HSE06 with spin–orbit coupling gives hexagonal BaSb (P-62m) an electrical conductivity per relaxation time σ/τ of the undoped material at room temperature of 0.00011 ×10¹⁸ per Ω m s, an electrical conductivity per relaxation time σ/τ of the undoped material at 600 K of 0.042 ×10¹⁸ per Ω m s and an electrical conductivity per relaxation time σ/τ of the undoped material at 900 K of 0.41 ×10¹⁸ per Ω m s.
HSE06 with spin–orbit coupling predicts that tetragonal Ca5As3F (I4/mcm) has an intrinsic σ/τ along the a axis at 900 K of 0.00079 ×10¹⁸ per Ω m s and an intrinsic c-axis conductivity per unit relaxation time (σc/τ) at T = 900 K of 0.00043 ×10¹⁸ per Ω m s.
r²SCAN with spin–orbit coupling gives orthorhombic Ga5As3S3 (Pmm2) an electrical conductivity per relaxation time σ/τ of the undoped material at 900 K of 0.0017 ×10¹⁸ per Ω m s.
r²SCAN with spin–orbit coupling gives hexagonal BiCuYb (P63mc) (remark: The undoped crystal's own electrons and holes change the coefficient by 10 μV/K or more up to 10²¹ per cm³ at 300 K, up to 10²¹ at 600 K and up to 10²¹ at 900 K, and the second set's often at heavier doping and lower temperature too. Those values, of which some even have their sign reversed, hang on the overlap, and on giving electrons and holes the same relaxation time. r2SCAN can close a real gap. HSE06 gives these bands no gap) an electrical conductivity per relaxation time σ/τ of the undoped material at room temperature of 54 ×10¹⁸ per Ω m s, an electrical conductivity per relaxation time σ/τ of the undoped material at 600 K of 87 ×10¹⁸ per Ω m s and an electrical conductivity per relaxation time σ/τ of the undoped material at 900 K of 120 ×10¹⁸ per Ω m s.
HSE06 with spin–orbit coupling gives trigonal Sc2YN3 (P-3m1) an intrinsic σ/τ along the a axis at 600 K of 0.0011 ×10¹⁸ per Ω m s, an intrinsic σ/τ along the a axis at 900 K of 0.041 ×10¹⁸ per Ω m s, an intrinsic c-axis conductivity per unit relaxation time (σc/τ) at T = 600 K of 0.0011 ×10¹⁸ per Ω m s and an intrinsic c-axis conductivity per unit relaxation time (σc/τ) at T = 900 K of 0.042 ×10¹⁸ per Ω m s.
HSE06 with spin–orbit coupling predicts that CuGeSiP3 (Cm) has an undoped electrical conductivity over relaxation time along the best-conducting direction at room temperature of 0.0051 ×10¹⁸ per Ω m s, an undoped electrical conductivity over relaxation time along the best-conducting direction at 600 K of 0.58 ×10¹⁸ per Ω m s, an undoped electrical conductivity over relaxation time along the best-conducting direction at 900 K of 3.5 ×10¹⁸ per Ω m s, an undoped electrical conductivity over relaxation time along the second principal axis at room temperature of 0.0012 ×10¹⁸ per Ω m s, an undoped electrical conductivity over relaxation time along the second principal axis at 600 K of 0.12 ×10¹⁸ per Ω m s and an undoped electrical conductivity over relaxation time along the second principal axis at 900 K of 0.72 ×10¹⁸ per Ω m s.
r²SCAN with spin–orbit coupling predicts that CaIn2P2 (P63/mmc) (remark: The undoped crystal's own electrons and holes change the coefficient by 10 μV/K or more up to 10¹⁸ per cm³ at 900 K, and the second set's often at heavier doping and lower temperature too. Those values hang on the gap, and on giving electrons and holes the same relaxation time. r2SCAN usually makes a gap too narrow. HSE06 gives these bands a gap of 1.12 eV) has an intrinsic σ/τ along the a axis at 600 K of 0.00084 ×10¹⁸ per Ω m s, an intrinsic σ/τ along the a axis at 900 K of 0.025 ×10¹⁸ per Ω m s, an intrinsic c-axis conductivity per unit relaxation time (σc/τ) at T = 600 K of 0.0028 ×10¹⁸ per Ω m s and an intrinsic c-axis conductivity per unit relaxation time (σc/τ) at T = 900 K of 0.074 ×10¹⁸ per Ω m s.
HSE06 with spin–orbit coupling gives orthorhombic WYC2 (Pnma) an intrinsic σ/τ along the a axis at room temperature of 120 ×10¹⁸ per Ω m s, an intrinsic σ/τ along the a axis at 600 K of 110 ×10¹⁸ per Ω m s, an intrinsic σ/τ along the a axis at 900 K of 110 ×10¹⁸ per Ω m s, a conductivity-to-relaxation-time ratio (undoped, b direction, 300 K) of 310 ×10¹⁸ per Ω m s, a conductivity-to-relaxation-time ratio (undoped, b direction, 600 K) of 310 ×10¹⁸ per Ω m s and a conductivity-to-relaxation-time ratio (undoped, b direction, 900 K) of 320 ×10¹⁸ per Ω m s.